crystal	case	method	remark	length of the breaking Mo-O bond in the transition state [Å]	imaginary frequency of the transition state (magnitude, rigid slab) [cm⁻¹]	net adsorbate charge at the transition state from Bader analysis [e]	zero-point energy correction to the forward activation energy [eV]
MoO2Br2(ads) → MoOBr2(ads) + O(ads) on Mo(321) at a CH3 precoverage of 7.2 nm⁻²	1.11 nm² of surface per periodic cell	rev-vdW-DF2	the barrier may be too high, as the path starts above the reactants' lowest state; the layer rearranges into a higher form than its reference, and a lower one may exist; the search may have missed a lower arrangement of the layer	2.43	62	-2.34	-0.02